r2SCAN+SOC gives the (10-10) surface of HfTiSi (P-62m) (12.0 Å film) a surface energy σ of 2.5 J m-2.